Formula, Symmetry, Method, DOS within ~0.4 eV of EF [states/eV per atom]
Ca3Au4Zn7, "P-1, triclinic", BEEF-vdW, 0.410